Calculated properties

[HSE06 on r²SCAN geometries] amorphous InGaZnO4 with a low mass density of 4.75 g cm⁻³, In atom (bonded to 5 O at 2.08 to 2.25 Å), defect-free, quenched sample 7 (remark: such values missed their lab check, which had only other elements; a learned potential made the glass): C_Q(¹¹⁵In) = 229 MHz